{"formula": "reaction of adsorbed Zn(C2H5)2 with adsorbed MoOF4 to form adsorbed Zn(C2H5)2F and MoOF3 on Mo(110)", "xc": "harmonic transition-state theory on optB88-vdW//rev-vdW-DF2", "remark": "the same calculation in rev-vdW-DF2 missed its lab check on barriers; a bond is so stretched that an adsorbate may be little more than its pieces; the barrier may be too low, as DFT didn't follow the whole path", "log10(k_rev/s⁻¹) at 300 °C, per site at unit coverages": 6.5}
{"formula": "interstitial H in amorphous In-Zn oxide (In:Zn = 5:1)", "case": "174-atom sample no. 4, Fermi level at the conduction band minimum, against ½H2", "xc": "r²SCAN", "remark": "a learned potential made the glass; not checked against measurements", "minimum formation energy among the sites for charge +1 [eV]": -1.81, "minimum E_form over sites (q = -1, non-hydride structures omitted at q = -1) [eV]": 1.21}
{"formula": "a-InGaZnO4 model prepared by cooling at 3 K/ps", "case": "In atom (bonded to 6 O; 3.57 Å from the defect) at interstitial H (charge -1; as H on metal; nearest metals Zn at 1.6 Å, Ga at 2.0 Å, Zn at 2.2 Å, Zn at 2.8 Å and Ga at 2.9 Å)", "xc": "LAK on r2SCAN geometries", "remark": "such values missed their lab check, which had only other elements; a learned potential made the glass; usually not the lowest form at this charge", "QCC C_Q for In-115 [MHz]": 177}
{"formula": "(-111)-oriented monoclinic HfO2 after surface hydroxylation (2.3 × 10¹⁴ terminal and 2.3 × 10¹⁴ bridging OH groups/cm²)", "case": "surface O atom (bonded to H, O and Hf; donating an H bond to F; 0.1 Å below the adsorbate-free surface's top heavy atom) beside reacted F2 (split into 2 × F (on Hf)), coverage = 0.76/nm2", "xc": "r2SCAN ΔSCF on r2SCAN+rVV10 geometries", "remark": "its lab check passed, but had no case like this; other products may be lower; less sure, as electrons probably drifted into a level that the hole pulls down", "O 1s core-electron binding energy (CEBE) from the adsorbate-free substrate's vacuum level on a scale anchored to one measured line [eV]": 538.92, "XPS chemical shift of O 1s from the substrate component [eV]": 3.72, "O 1s core-level shift from the substrate line (final-state part only) [eV]": 0.86}
{"formula": "the gas-phase dissociative electron attachment e⁻ + PO(OMe)2 → P(OMe)2 + O⁻", "xc": "B2GP-PLYP-D3(BJ)//ωB97X-D3(BJ)", "remark": "not checked against measurements", "minimum energy thermochemically required for the reaction at 0 K [eV]": 3.97}
{"formula": "adsorbed CNC(CH2)NC on Rh(111) with preadsorbed O at 9.9 atoms/nm²", "case": "1.01 nm² of surface per periodic cell", "xc": "rev-vdW-DF2", "remark": "this method missed its lab check on clean surfaces; the layer rearranges into a higher form than its reference, and a lower one may exist; the search may have missed a lower arrangement of the layer", "formation energy referenced to gas-phase CH4, NH3 and H2 [eV]": 7.65, "change in adsorption energy relative to the clean surface (positive = weaker binding) [eV]": 1.73}
{"formula": "Ru(0001) (clean surface)", "case": "reaction Ru(tmm)(CO)3 → C7H5O3Ru* + H* (by C-H scission; Ru(tmm)(CO)3 = tricarbonyl(trimethylenemethane)ruthenium) at a full inhibitor layer of butylphosphonic acid (bound by BuPO3H2 → PC4H10O3* + ½ H2; 5.7 per nm²), less one molecule per cell,, cell footprint 1.57 nm²", "xc": "r2SCAN+rVV10", "remark": "not checked against measurements; the reference layer relaxed to a lower form", "E(adsorbed products) − E(separated reactants) [eV]": 0.81}
{"formula": "beta-Si3N4", "case": "platinum atom occupying a silicon lattice site (Pt_Si), -4 charge state, Pt relaxed off-center, excluding scattering by free carriers, orientationally averaged", "xc": "PBEsol (partly with r2SCAN force constants) + T-matrix and Boltzmann transport", "remark": "the same calculation in r2SCAN missed its lab check on dopants that give free carriers; the defect's scattering is probably a little low; this method makes the pure crystal's conductivity far too high; a defect's relative effect may be much too large", "defect concentration at which κ_latt(300 K) is 10% below its defect-free value [per cm³]": 1.5e+18, "defect concentration at which κ_latt(300 K) is 50% below its defect-free value [per cm³]": 2e+19}
{"formula": "amorphous Al2O3 surface with an OH density of 7.2 nm⁻²", "case": "reaction O-H* + AlMe3 → O-AlMe2* + CH4 (AlMe3 = trimethylaluminium), cell footprint 1.11 nm²", "xc": "HSE06-D3(BJ)//r2SCAN+rVV10", "remark": "not checked against measurements; one patch of a glass that a learned potential made; the slab has a lower form", "E(adsorbed products) − E(separated reactants) [eV]": -3.57, "E(separated products) − E(separated reactants) [eV]": -3.34, "E_des of the gaseous product [eV]": 0.23}
{"formula": "AlN", "case": "arsenic atom occupying an aluminum lattice site (As_Al), charge -3, spin 1/2, about C1 symmetry, nucleus: Al with 4 N at 1.86 to 1.90 Å, 4.8 Å from the atom with the most spin", "xc": "DD-PBE0 on HSE06 geometries", "remark": "this charge is never the stable one", "²⁷Al CQ [MHz]": -2.82, "Voronoi atomic spin population ρ [electrons]": 0.008}
{"formula": "zinc blende AlN with Zn on 25% of the cation sites and Si on 25% of the cation sites", "case": "stress-free, one quasi-random Al24Zn12Si12N48 cell", "xc": "r2SCAN+rVV10", "crystal volume per cation-sublattice site [Å^3]": 20.73}
{"formula": "cubic Y2O3", "sg": "Ia-3", "case": "germanium atom occupying an yttrium lattice site (Ge_Y), minimum-energy configuration at every charge state", "xc": "DD-r2SCAN", "remark": "not checked against measurements", "V_rel (q = -1, EF = VBM) [Å^3]": 5.9, "ΔV_rel (q = -1, EF = EC) [Å^3]": 1.2, "lower bound over defect orientations of the formation energy change per unit tensile biaxial strain in the (001) plane, charge -1, Fermi level at VBM [meV/%]": -82, "upper bound over defect orientations of the formation energy change per unit tensile biaxial strain in the (001) plane, charge -1, Fermi level at VBM [meV/%]": -22, "dE_f/dε for uniaxial stress ∥ [110] (ε > 0 in tension, q = -1, EF = E_VBM, min. over orientations) [meV/%]": -42, "max ∂E_form/∂ε for [110] uniaxial stress, tension positive, maximum taken over orientations, charge state q = -1, εF = VBM [meV/%]": 14}
{"formula": "cubic Sr2Rh", "sg": "Fm-3m", "case": "r²SCAN geometry", "xc": "r2SCAN + Boltzmann transport with a constant mean free path", "remark": "not checked against measurements; the lattice has imaginary phonons at 295 K in one or more functionals", "transverse ordinary magnetoresistance Δρ/ρ0 (three-axis mean, B × mean free path = 100 T·nm) [%]": 0.37, "transverse ordinary magnetoresistance Δρ/ρ0 (three-axis mean, B × mean free path = 1000 T·nm) [%]": 23, "three-axis-averaged longitudinal orbital magnetoresistance at Bλ = 100 T·nm [%]": 0.62, "three-axis-averaged longitudinal orbital magnetoresistance at Bλ = 1000 T·nm [%]": 28}
{"formula": "one added water molecule (whole or as two hydroxyls) in amorphous Ga-Zn oxide (Ga:Zn = 2:1)", "case": "at a site beside a void where it rests at charge 0 as two hydroxyls, with O bonded to Ga at 1.87 Å, Zn at 2.06 Å, and O bonded to Ga at 1.88 Å, Zn at 2.05 Å", "xc": "r²SCAN", "remark": "a learned potential made the glass; not checked against measurements, and a related check on crystals missed; one site in one model", "energy change on splitting the molecule into two hydroxyl groups [eV]": -0.16}
{"formula": "H2S adsorption complex on clean W(110)", "case": "coverage 0.88 per nm², reacted: split into S (on W) and 2 × H (on W), 2 S-H bonds opened", "xc": "RPBE", "remark": "the same calculation in r2SCAN+rVV10 missed its lab check; other products may be lower", "adsorption energy of the reacted state relative to the gas-phase molecule (negative if exothermic) [eV]": -3.99}
{"formula": "Si0.5Ge0.5(100)-(2×1), with one H on each dimer atom", "case": "recoil ejection of SiH from the surface, kick along the outward normal to the group SiH as a whole, which has 3 Si-Ge bonds to the surface and whose Si lies 1.47 Å below the highest atom, 1.22 nm² cell at 0 K, one trajectory after a recoil of 8.318 eV", "xc": "r2SCAN molecular dynamics", "maximum atomic displacement in the slab as the SiH clears the surface [Å]": 0.96}
{"formula": "the gas-phase dissociative electron attachment e⁻ + EtNH2 → CH3CHNH2 + H⁻", "case": "parent molecule: ethylamine", "xc": "ωB97M-V//ωB97X-D3(BJ)", "remark": "not checked against measurements", "minimum energy thermochemically required for the reaction at 0 K [eV]": 3.08}
{"formula": "4H-SiC", "case": "oxygen–vacancy complex (O_C–V_C), minimum-energy configuration at every charge state", "xc": "r²SCAN", "remark": "not checked against measurements", "(2+/+) defect level above the top of the valence band [eV]": 0.92, "rate of change with pressure of ET − EV for the (+2/+1) level [meV/GPa]": -5, "d[EC − ε(+2/+1)]/dP [meV/GPa]": 7}
{"formula": "Cu2O(100) with 5.6 bridging OH/nm² (model of native copper oxide)", "case": "(cyclopentadienyl)tris(dimethylamido)hafnium adsorbed, cell footprint 1.43 nm²", "xc": "HSE06-D3(BJ)//r2SCAN+rVV10", "remark": "not checked against measurements", "E_ads of the molecule (negative = bound) [eV]": -1.34}
{"formula": "cubic GaP", "sg": "F-43m", "case": "under uniaxial tension along [100], all other stress components relaxed", "xc": "r²SCAN", "transverse strain ε⊥ orthogonal to [010] and the load under an applied tensile strain of 1% [%]": -0.3, "transverse strain ε⊥ orthogonal to [010] and the load under an applied tensile strain of 2.5% [%]": -0.7, "transverse strain ε⊥ orthogonal to [010] and the load under an applied tensile strain of 5% [%]": -1.3, "transverse strain ε⊥ orthogonal to [010] and the load under an applied tensile strain of 7.5% [%]": -1.9, "transverse strain ε⊥ orthogonal to [010] and the load under an applied tensile strain of 10% [%]": -2.4, "transverse strain ε⊥ orthogonal to [010] and the load under an applied tensile strain of 12.5% [%]": -2.8}
{"formula": "LaAlO3 perovskite", "case": "(110)-oriented film under 0% biaxial strain, space group C2/c, pseudocubic axes with a ≤ b, single domain, 0 K, constant strain", "xc": "GGA-PBEsol", "remark": "not checked against measurements; its symmetry isn't settled", "effective out-of-plane k value over ±1 MV/cm": 28.7, "out-of-plane polarization change ΔP⊥ under an applied field of 1 MV/cm [μC/cm2]": 2.46, "stored energy density U (E = 1 MV/cm, out of plane) [J/cm³]": 1.24}
{"formula": "β-Ga2O3", "case": "bromine interstitial (Br_i), at the energy minimum of the migration path", "xc": "r²SCAN", "remark": "not checked against measurements", "lowest eigenvalue of the elastic dipole tensor in charge state +1, with the Fermi level at the VBM (positive for lattice expansion) [eV]": 19.3, "intermediate principal value of the force dipole tensor (elastic dipole, positive for dilation of the crystal) in the +1 charge state, EF at the valence band top [eV]": 21.5, "largest principal elastic dipole component, q = +1, Fermi level referenced to and set at the VBM (positive sign for lattice dilation) [eV]": 41.5}
{"formula": "the gas-phase ion-pair formation e⁻ + C2H5 → CH3CH⁺ (rearranged) + H⁻ + e⁻", "case": "parent molecule: ethyl radical", "xc": "B2GP-PLYP-D3(BJ)//ωB97X-D3(BJ)", "remark": "not checked against measurements", "minimum energy thermochemically required for the reaction at 0 K [eV]": 11.29}
{"formula": "gaseous iodoethane (EtI)", "case": "C atom (bonded to 3 H and C), free gas-phase molecule", "xc": "r2SCAN ΔSCF on r2SCAN+rVV10 geometries", "C 1s binding energy (referenced to the vacuum level, calibrated to one measured line) [eV]": 291.10, "ΔBE(C 1s) vs. gas-phase CH4 (reference C bonded to 4 H) [eV]": 0.26, "initial-state component of the C 1s binding energy shift with respect to C coordinated by 4 H atoms in gaseous CH4 [eV]": 0.86, "final-state relaxation contribution to the C 1s chemical shift from carbon bonded to 4 hydrogen atoms in the free CH4 molecule [eV]": -0.60}
{"formula": "cubic BN", "sg": "F-43m", "case": "silicon–hydrogen complex (Si_B–H_i), charge 0, atom: N with 3 B at 1.52 to 1.60 Å and 1 Si at 1.71 Å, 1.7 Å from the defect", "xc": "HSE06 ΔSCF on r2SCAN geometries", "remark": "such values missed their lab check", "N 1s XPS chemical shift relative to the defect-free host [eV]": -0.27}
{"formula": "interstitial H in amorphous Ga-Zn oxide (Ga:Zn = 1:5)", "case": "mean over samples, Fermi level at the conduction band minimum, against ½H2", "xc": "HISS", "remark": "a learned potential made the glass; the activation energy is too high, to judge by measurements", "combined formation (lowest) and long-range migration energy, E_f + Eb, in the +1 charge state [eV]": 0.83}
{"formula": "a shorted capacitor of tetragonal (P4mm) PbTiO3 (001) between Rh(001) electrodes", "case": "17 cation planes thick, ending in PbO, fcc Rh strained to fit the film, abrupt single-domain model", "xc": "PBEsol on r2SCAN+rVV10 geometries", "remark": "the same calculation in HSE06 missed its lab check", "n-type Schottky barrier with polarisation pointing away from the interface [eV]": 0.86, "electron injection barrier at the electrode to which the polarization points [eV]": 0.64, "p-type SBH (polarization away from the interface) [eV]": 0.85, "p-type SBH (polarization into the interface) [eV]": 1.06}
{"formula": "TiAlN2", "sg": "I41/amd", "case": "Ru on Al's site, an ordered alloy", "xc": "r²SCAN", "Bader charge on Ru [e]": 0.94, "local magnetic moment on Ru [Bohr magnetons]": 0.0, "trace of the relaxation volume tensor [Å^3]": 2.7, "minimum Ru-N distance [Å]": 2.11}
{"formula": "first transition state in the aqueous cleavage of the Si-Si bond of Si(SiH3)F2-SiH3 (a cluster model of silicon) by water", "case": "3 further explicit waters, in pure water, associative path; at this point: Si-O forms and 2 H transfers", "xc": "ωB97M-V/SMD//B3LYP-D4", "Wiberg bond index (WBI) for the Si-Si bond to the departing group": 0.91, "charge of the central Si in Knizia's intrinsic atomic orbital scheme [e]": 1.20, "IAO-derived partial atomic charge on the Si being displaced [e]": 0.29, "Wiberg index of the developing Si···O bond": 0.49}
{"formula": "a-In–Ga–Zn–O with cation ratio In:Ga:Zn = 1:4:1", "case": "Ga atom (bonded to 5 O; 3.13 Å from the defect) at an O vacancy (charge 0; the missing O was bonded to 3 Ga; nearest metals Ga at 1.5 Å, Ga at 1.7 Å, Ga at 2.3 Å, Ga at 3.1 Å and Zn at 3.1 Å)", "xc": "r²SCAN", "remark": "not checked against measurements; a learned potential made the glass; with the core hole its sign may differ", "initial-state Ga 1s core-level binding energy shift relative to the Ga average in the defect-free film [eV]": 0.21, "ΔEB(Ga 1s, initial state) with respect to the same site in the defect-free cell [eV]": -0.03}
{"formula": "reaction SiHN(C(CH3)(NCH3))(CH3)* → Me-amd* + SiH* on Sc/Si-terminated ScSi(010) (axes c < a < b)", "case": "Me-amd: N,N'-dimethylacetamidinate", "xc": "harmonic transition-state theory on r2SCAN+rVV10//rev-vdW-DF2", "remark": "the same calculation in rev-vdW-DF2 missed its lab check on barriers; the program warned about an electronic state", "log10 of the forward rate constant in s⁻¹ at 200 °C": 12.4, "log10 of the forward rate constant in s⁻¹ at 300 °C": 12.5, "log10 of the forward rate constant in s⁻¹ at 400 °C": 12.5, "log10(k_rev/s⁻¹) at 300 °C, per site at unit coverages": 0.4}
{"formula": "cubic Pt", "sg": "Fm-3m", "case": "fluorine interstitial at an intrinsic-type stacking fault with (111) fault plane", "xc": "RPBE on r2SCAN geometries", "remark": "not checked against measurements", "segregation energy at the lowest-energy site in the fault (negative = bound) [eV]": -0.948}